DFT results

compound; symmetry; method; result
Bi3O2(AsO4)2; P-1; DFT (r2SCAN); net magnetic moment 0.00 μB/atom
Ag2HgSiTe2Se2; Fmm2; r²SCAN+rVV10; "hole mass (along a) 0.24 m_e; hole mass (along b) 1.1 m_e; hole mass (along c) 5.2 m_e"
Sc2Ag; Cmcm; DFT (r2SCAN); mean Bader charge (Ag) -1.81 e
ordered ZrI1.5Cl1.5; Amm2; r²SCAN+rVV10; "mean Bader charge (Zr) 1.82 e; mean Bader charge (I) -0.53 e; mean Bader charge (Cl) -0.69 e"